Calculated properties

At the rev-vdW-DF2 level, H2O on the (111) surface of iridium precovered with 5.8 oxygen atoms per nm² (simulation cell of 1.03 nm² in the surface plane) (remark: this method missed its lab check on clean surfaces) shows a ΔE_ads (negative for stable adsorption) of -0.78 eV and a weakening of adsorption relative to the clean surface (positive if weaker) of -0.25 eV. At the HSE06 (partly with r²SCAN force constants) + T-matrix and Boltzmann transport level, Ru on Ga's site in zinc-blende GaAs (F-43m) (charge +1, no free-carrier scattering, 1e20 defects/cm³) (remark: the same calculation in r2SCAN missed its lab check on dopants that give free carriers; from a small supercell, whose images affect the defect strongly) shows a LTC at 300 K with the defect modelled solely by its mass difference ΔM of 42.0 W/(m K). At the rev-vdW-DF2//r²SCAN+rVV10 level, the reaction C4H11OSi* → CH3* + C3H8OSi* at a full inhibitor layer of methoxytrimethylsilane (bound by SiMe3(OMe) → SiC4H11O* + ½ H2; 2.7 per nm²) on clean W(110) surface (lateral cell area: 1.48 nm²) (remark: r2SCAN+rVV10 missed its lab check on layers' densities and losses; a product that is written as adsorbed lies loose; other bonds change too; some of the layer's molecules broke further as it was packed; the products may lie far above their lowest places) shows a reaction energy to the adsorbed products of 0.42 eV. According to r²SCAN+rVV10, the reaction Si-C + H2O → Si-OH + H-C of one molecule with one Si-C bond in amorphous silicon oxycarbide with 9% C and no H (modelled as Si42C10O64) (at one 1.89 Å bond picked as typical, with the attacked Si bonded to 2 O and 2 C, and the leaving C to 4 Si at angles of 84°, 103° and 112° to the bond, at the transition state) (remark: the glass is a bond-switching model) has a Bader charge on the attacked Si atom of 3.04 e, a Bader charge of the leaving carbon of -2.48 e, an atoms-in-molecules (AIM) net charge of the molecule's oxygen of -1.43 e and a partial charge (Bader) on the transferred H of 0.43 e. According to RPBE//rev-vdW-DF2, Pt(PF3)4 on the Si-terminated PtSi(011) surface (axes b < a < c) (remark: the same calculation in rev-vdW-DF2 missed its lab check) has a ΔE_ads (negative for stable adsorption) of 0.27 eV and a ΔE_form (ref. Pt(s), HF(g), PH3(g), H2(g)) of -5.29 eV. According to PBEsol on rescaled r²SCAN geometries, a substrate-free layer, 1.21 nm thick, parallel to the (110) plane of Rh (elemental rhodium) (Fm-3m) (thickness: 9 atomic layers, top-side adsorbate: ordered Cl at 9.8 atoms/nm², temperature: 300 K, transport direction: [1-10]) (remark: not checked against measurements; functionals differ widely on its moments; the adsorbed atoms are so close that they probably repel and overlap) has a Sharvin conductance per width GSh/W at a Fermi-level offset of -0.2 eV of 23.4 G₀/nm, a Sharvin conductance per width GSh/W at a Fermi-level offset of -0.1 eV of 23.7 G₀/nm, a Sharvin conductance per width GSh/W at a Fermi-level offset of +0.1 eV of 26.1 G₀/nm and a Sharvin conductance per width GSh/W at a Fermi-level offset of +0.2 eV of 26.2 G₀/nm. At the r²SCAN+rVV10 level, the reaction GaCl3(g) → GaCl2* + Cl* (dissociative adsorption; GaCl2 goes to the N rest atom and Cl to the Ga adatom) at an adatom and the nearest rest atom (bare Ga and bare N) on bare GaN(000-1)-2×2 surface with Ga adatoms (1.05 nm² slab cell) shows a Bader partial charge of the reacting nitrogen atom at the transition state of -1.59 e and a Bader partial charge of the reacting chlorine atom at the transition state of -0.61 e. At the ωB97M-V//ωB97X-D3(BJ) level, gaseous CoF4 (name: cobalt tetrafluoride) (remark: not checked against measurements; the double hybrid and the other functionals disagree; a ground state's spin is unsure) shows an adiabatic IP of 14.16 eV. At the optB88-vdW//rev-vdW-DF2 level, SiH4(ads) on (CH3)3CN-precovered Mo(110) with a (CH3)3CN areal density of 1.7 × 10^14 cm⁻² (simulation cell of 1.75 nm² in the surface plane) (remark: the same calculation in rev-vdW-DF2 missed its lab check on clean surfaces; an adsorbed state may be short-lived; it may split as it lands) shows a ΔE_ads (negative for stable adsorption) of -2.40 eV. At the scalar-relativistic r²SCAN level, an isolated pair of neutral Ca and Ag atoms (lowest electronic state found) shows a highest occupied molecular orbital energy at a separation of 2 Å of -3.19 eV, a highest occupied molecular orbital energy at a separation of 2.2 Å of -3.27 eV and a highest occupied molecular orbital energy at a separation of 2.4 Å of -3.36 eV. According to r²SCAN+rVV10, a Se vacancy with added H near the interface of amorphous HfO2 on monolayer WSe2 (1.6 Å from interface 1, on the WSe2 monolayer side) (remark: one site in one model; not checked against measurements) has a passivation reaction energy (negative if exothermic) exchanging atoms with H2 molecules (Fermi level at mid-gap of monolayer WSe2) of -0.28 eV. According to PBEsol ΔSCF on r²SCAN geometries, a F substitutional on O complexed with H in an interstitial position (F_O–H_i) in beta-gallium sesquioxide (charge 0, on the O site with 3 Ga at 1.84 to 1.94 Å, atom: Ga with 1 H at 1.61 Å, 3 O at 1.86 to 1.89 Å and 1 F at 2.08 Å, 1.6 Å from the defect) (remark: such values missed their lab check, which had only other elements) has a Ga 2p binding energy shift with respect to the corresponding site in the pristine bulk of -0.23 eV and a Ga 2p XPS chemical shift vs. the mean of all gallium sites in the defect-free crystal of -0.17 eV. According to harmonic transition-state theory on r²SCAN+rVV10//rev-vdW-DF2, HN(CH3)2* → N(CH3)2* + H* on Hf/N-terminated HfN(100) (remark: the same calculation in rev-vdW-DF2 missed its lab check on barriers; the program warned about an electronic state) has a log10(kf/s⁻¹) at 200 °C of 5.1, a log10(kf/s⁻¹) at 300 °C of 6.5, a log10(kf/s⁻¹) at 400 °C of 7.5, a log₁₀(k_−1/s⁻¹), reverse step, per site with θ = 1 for each reacting adsorbate, T = 300 °C of -2.8 and a log10 of the reactive sticking coefficient at 300 °C of 0.0. According to PBE0-D3(BJ)//ωB97X-D3(BJ), the gas-phase dissociative electron attachment e⁻ + Fe(acac) → Fe⁻ + acac (acac: acetylacetonato) (remark: not checked against measurements; a ground state's spin is unsure) has a 0 K thermochemical threshold energy of 3.30 eV. According to r²SCAN, a vacancy of N next to interstitial H in wurtzite AlN (P63mc) (charge 0, Cs symmetry, local vibrational mode: the 2nd highest of 3, a bend or wag of H across its bonds to Al and Al) has a harmonic wavenumber ν̃ of 1150 cm^-1. At the r²SCAN+rVV10 level, CF3COOH adsorbed on fluorinated monoclinic HfO2(-111), with 18.3 F per nm² (coverage 0.76 per nm², intact) (remark: the surface is metastable, as it has a lower form; a bond of the surface opens) shows an adsorbate net charge from Bader analysis of 0.05 e and an E_vac(after adsorption) − E_vac(before adsorption) of -0.24 eV. At the r²SCAN+rVV10 level, initially bare Ni(111), after adsorbing 6.4 S per nm² (0.62 nm² cell) (remark: its electronic state is in doubt) shows a no. of broken back bonds (whole cell) of 0.0. According to r²SCAN on HSE06 geometries, a Fe substitutional on Si (Fe_Si) in beta-trisilicon tetranitride (net charge -2, S = 2 spin state, roughly Cs-symmetric) has a sum of Fe atomic spin populations of 3.49 electrons, a sum of N atomic spin populations of 0.42 electrons and a sum of Si atomic spin populations of 0.10 electrons. According to harmonic transition-state theory on RPBE//rev-vdW-DF2, the reaction CHCHCCHCHO* → CCHCCHCHO* + H* on Ru(0001) has a log10(kf/s⁻¹) at 200 °C of 9.8, a log10(kf/s⁻¹) at 300 °C of 10.5, a log10(kf/s⁻¹) at 400 °C of 11.0 and a log₁₀(k_−1/s⁻¹), reverse step, per site with θ = 1 for each reacting adsorbate, T = 300 °C of 8.0. According to r²SCAN with spin–orbit coupling, beta-SnLi (I41/amd) (after r2SCAN structural relaxation) has an areal ballistic conductance for transport normal to the (001) plane of 0.354 ×10¹⁵ S/m², an areal ballistic conductance for transport normal to the (100) plane of 0.360 ×10¹⁵ S/m², an areal ballistic conductance for transport normal to the (110) plane of 0.378 ×10¹⁵ S/m², an areal ballistic conductance for transport normal to the (101) plane of 0.361 ×10¹⁵ S/m² and an areal ballistic conductance for transport normal to the (111) plane of 0.378 ×10¹⁵ S/m². According to LAK on r²SCAN geometries, a Zn atom (neighbours O at 1.93, 1.96 and 2.00 Å; H at 1.62 Å; nearest metal Ga at 2.95 Å; 1.62 Å from the defect) at an O vacancy holding one H (charge +1; as H on metal; the missing O was bonded to 1 Ga and 2 Zn; nearest metals Ga at 1.6 Å, Zn at 2.0 Å, Zn at 2.1 Å, Zn at 3.4 Å and Ga at 3.6 Å) in low-density amorphous structure of InGaZnO4 at 5.24 grams per cubic centimetre (remark: such values missed their lab check; a learned potential made the glass) has a ⁶⁷Zn NQCC (C_Q) of -12.9 MHz and an asymmetry parameter η of the electric field gradient tensor of 0.61. According to r²SCAN+rVV10, SiH4 adsorbed on amorphous Al2O3 with 7.2 F per nm² (intact molecule, surface coverage 0.90 nm^-2) (remark: not checked against measurements; one small patch, and a learned potential made the glass; the surface is metastable, as it has a lower form) has a binding energy to the surface (negative if bound) of -0.45 eV. At the ωB97M-V//ωB97X-D3(BJ) level, O2CH⁻ loss from Mo(O2CH)3⁻ to form Mo(O2CH)2 in the gas phase (remark: not checked against measurements) shows a ΔE_diss(0 K) of 1.91 eV. According to rev-vdW-DF2, an overlayer of H atoms on ε-TaN(10-11) (N termination) (simulation cell of 1.12 nm² in the surface plane) (remark: lies above a mixture of thinner and denser layers in rev-vdW-DF2) has a work function at a coverage of 10.7 per nm² of 3.94 eV and a q_Bader per adsorbate (average, 10.7 nm⁻²) of -0.26 e.